Computed values

Compound & Space group & System & Method & Remark & Result \\
\hline
gas-phase dissociative electron attachment e⁻ + AlMe2(NEtMe) → AlMe2 + NEtMe⁻ & - & - & r2SCAN-D4//ωB97X-D3(BJ) & not checked against measurements & thermochemical threshold energy at 0 K 3.24 eV \\
pair of neutral B and Co atoms in vacuum & - & lowest electronic state found, positive if the Co end is positive & scalar-relativistic r2SCAN & - & dipole moment (0.1 Å apart) -0.44 D; dipole moment (0.125 Å apart) -0.41 D; dipole moment (0.15 Å apart) -0.31 D; dipole moment (0.2 Å apart) -0.21 D; dipole moment (0.25 Å apart) -3.25 D; dipole moment (0.3 Å apart) -3.70 D \\
In-Ga-Zn oxide (amorphous, 4:2:3 metal atomic ratio) & - & O atom (bonded to 2 In and 2 Zn at 1.94 to 2.23 Å), defect-free, quenched sample 5 & HSE06 on r2SCAN geometries & such values missed their lab check; a learned potential made the glass & quadrupole coupling C_Q of ¹⁷O -1.53 MHz \\
diamond cubic elemental silicon & Fd$\bar{3}$m & C in an interstitial position next to O in an interstitial position, charge +1, spin 1/2, about Cs symmetry, nucleus: Si with 4 Si at 2.32 to 2.36 Å, 3.38 Å from the atom with the most spin, mean of 2 alike & r2SCAN on HSE06 geometries & sensitive to the k-mesh & net spin on the atom (in its Voronoi cell) 0.040 electrons \\
Ge-doped m-Hf$_{0.5}$Zr$_{0.5}$O$_2$ (space group P21/c), 3.12 cat.% Ge, with uncompensated O vacancies at 1.56% of O sites & - & stress-free, one quasi-random Zr16Hf15GeO63 cell & r2SCAN+rVV10 & - & monoclinic angle 99.0 degrees; volume per cation site 34.71 Å³ \\
bare β-Si3N4(0001) & - & C atom (in CH3; bonded to 3 H, and to Si of the surface) of reacted CH4 (split into CH3 (on Si) and H (on N)), coverage 0.67 per nm² & PBEsol ΔSCF on r2SCAN+rVV10 geometries & not checked against measurements; the surface is metastable, as it has a lower form; other products may be lower & core-level C 1s binding-energy shift (relative to C bonded to 4 H in gaseous CH4) -1.67 eV \\
gaseous propionic acid (EtCOOH) & - & O atom (bonded to H and C), isolated molecule & r2SCAN+rVV10 & - & bond length O-H 0.97 Å; bond length O-C 1.36 Å \\
SiN:H (Si-rich, amorphous, H content 13 at.%, model Si$_{52}$N$_{56}$H$_{16}$) & - & reaction Si-H + HF → Si-F + H2 of one molecule with one Si-H bond, at one 1.48 Å bond picked as typical, with the attacked Si bonded to 1 H and 3 N, and the leaving H to 1 Si & r2SCAN+rVV10 & the glass is a bond-switching model & zero-point correction to the energy of the molecule beside the bond before it reacts (relative to the free gas and the empty glass) 0.07 eV; zero-point correction to the transition-state energy (relative to the free gas and the empty glass) -0.04 eV; zero-point correction to the reaction energy (from the free gas and the empty glass, with the by-product removed to the gas) -0.14 eV \\
gas-phase dissociative ionization e⁻ + GaCl(NEt2) → Ga(NEt2)⁺ + Cl + 2 e⁻ & - & - & r2SCAN-D4//ωB97X-D3(BJ) & not checked against measurements & thermochemical threshold energy at 0 K 9.81 eV \\
cubic rhodium aluminide (RhAl) & Pm$\bar{3}$m & chlorine trapped by the rhodium vacancy, Cl next to 8 Al and 5 Rh & r2SCAN & rough, from a coarse k-mesh & relaxation volume 8.2 Å³ \\
cubic aluminium antimonide (AlSb) & F$\bar{4}$3m & substitutional H on the Sb site, charge -2, H relaxed off the site, like an interstitial beside a vacancy, no free-carrier scattering, 1e20 defects/cm³ & r2SCAN + T-matrix and Boltzmann transport & this method missed its lab check on dopants that give free carriers; the defect's scattering is probably a little low; rough, as an atom is too loosely held to be harmonic & reduction of the lattice thermal conductivity at 300 K 87 %; added thermal resistivity at 300 K 100 m K/kW \\
gas-phase reaction Pd(nacnac)2 → Pd(nacnac) + nacnac & - & nacnac: N,N'-dimethyl-2,4-pentanediiminato & a collision-limit estimate on ωB97M(2)//PBE0-D3(BJ) & not checked against measurements & log10 of an upper bound on the high-pressure rate constant in s⁻¹ (200 °C) -13.4; log10 of an upper bound on the high-pressure rate constant in s⁻¹ (300 °C) -7.0; log10 of an upper bound on the high-pressure rate constant in s⁻¹ (400 °C) -2.5 \\
gaseous tris(acetylacetonato)rhodium (Rh(acac)3) & - & Rh atom (bonded to 6 O), isolated molecule & r2SCAN on r2SCAN+rVV10 geometries & - & Bader charge of Rh (ground state) 1.43 e; Bader charge of Rh (with the core hole, counting its charge) 1.26 e \\
cubic dysprosium sesquioxide (Dy$_2$O$_3$) & Ia$\bar{3}$ & substitutional B on the O site & r2SCAN with HSE06 band edges & an unsure finite-size correction; a charge may not be stable & zero phonon line (electron capture at charge +4) 2.84 eV; relaxation energy (electron capture at charge +4) 1.44 eV; emission width at 300 K (electron capture at charge +4) 0.67 eV \\
excess oxygen atom in a-Ir$_{45}$Ta$_{55}$ & - & in one cell, at the highest saddle of the easiest endless path, with nearby atoms Ta 2.01, Ta 2.04, Ta 2.12, Ir 2.21 Å away, without zero-point energy & r2SCAN & not checked against measurements; for H in metallic glasses such barriers are mostly above the measured ones; a learned potential made the glass & activation energy of permeation (per atom, from triplet O2 gas) -1.42 eV \\
amorphous Zr2Al2O7 & - & reaction Zr-O + HF → Zr-F + H-O of one molecule with one Zr-O bond, at one 2.12 Å bond picked for a low transition state, with the attacked Zr bonded to 6 O, and the leaving O to 2 Al and 1 Zr at angles of 108° and 130° to the bond & r2SCAN+rVV10 & a learned potential made the glass; the molecule falls apart with no barrier; the attacked bond doesn't fully break & calculated gap of the cell at Γ (in the product) 4.28 eV \\
gas-phase ion-pair formation e⁻ + GeMe(NMe2) → Ge(NMe2)⁺ + CH3⁻ + e⁻ & - & - & ωB97M-V//ωB97X-D3(BJ) & not checked against measurements & thermochemical threshold energy at 0 K 9.06 eV \\
amorphous phase of InGaZnO$_4$ (3 K/ps quench) & - & O atom (bonded to 2 In and 1 Ga; 3.72 Å from the defect) at an O vacancy (charge +2; the missing O was bonded to 1 In, 1 Ga and 2 Zn; nearest metals Zn at 2.1 Å, In at 2.2 Å, Zn at 2.3 Å, Ga at 2.6 Å and Ga at 3.6 Å) & r2SCAN & such values missed their lab check; a learned potential made the glass; includes a lasting rearrangement of the glass & quadrupole coupling C_Q of ¹⁷O 5.17 MHz; field-gradient asymmetry η 0.66 \\
t-ZrO$_2$:Mg (P42/nmc) with 9.38% Mg on the cation sublattice and 4.69% charge-compensating V_O on the O sublattice & - & stress-free, one quasi-random Zr29Mg3O61 cell & HSE06 & not checked against measurements; the tetragonal cell is distorted, and is tetragonal only on average & shortest edge of the pseudocubic cell 5.072 Å; middle edge of the pseudocubic cell 5.083 Å; longest edge of the pseudocubic cell 5.131 Å \\
cubic trinickel silicide (Ni$_3$Si) & Pm$\bar{3}$m & Cl in an interstitial position & r2SCAN & a host atom left its site as it relaxed & relaxation volume (216-site supercell) 24.3 Å³; distance from the defect atom to the nearest Si atom 2.03 Å; Bader charge of the Cl defect atom -0.95 e \\
an O vacancy holding one H in amorphous In-Zn oxide (In:Zn = 1:1) & - & mean over sites & HISS + transition-state theory with r2SCAN prefactors & a learned potential made the glass; not checked against measurements; only 9 of 21 sites gave a value; in r2SCAN it would probably ionise first at some sites & log10 of the lowest-barrier hop's rate per second (charge +1, H moves among the metals, at 100 °C) -6.5; log10 of the lowest-barrier hop's rate per second (charge +1, H moves among the metals, at 250 °C) -0.8; log10 of the lowest-barrier hop's rate per second (charge +1, H moves among the metals, at 400 °C) 2.4 \\
($\bar{1}$11)-oriented monoclinic HfO$_2$ after surface hydroxylation (2.3 × 10¹⁴ terminal and 2.3 × 10¹⁴ bridging OH groups/cm²) & - & O atom (bonded to C, and to Hf of the surface; O-C 1.28 Å, O-surface Hf 2.22 Å) of intact adsorbed W(CO)6, coverage 0.76 per nm² & r2SCAN+rVV10 & a bond of the surface opens & height above the adsorbate-free surface's top heavy atom 0.6 Å \\
InP(100)-(2×2), ending in P dimers with one H each & - & etch step *In + *PH + HCl(g) + H2O(g) → *In-Cl + *PH-H + H2O(g) (HCl splitting its H-Cl bond over In and PH, with H2O as the proton's relay), 1.39 nm² cell & RPBE//r2SCAN+rVV10 & not checked against measurements; a lower path may exist & activation barrier (from the adsorbed state) 0.75 eV; transition-state energy (relative to the separated reactants) 0.58 eV; reverse barrier (from the adsorbed products) 1.32 eV \\
WCl$_5$ adsorbed on hydroxylated α-quartz SiO$_2$(0001) with 9.7 geminal OH groups per nm² & - & coverage 0.70 per nm², intact & HSE06-D3//r2SCAN+rVV10 & the same calculation in r2SCAN+rVV10 missed its lab check & adsorption energy (negative if bound) -1.01 eV \\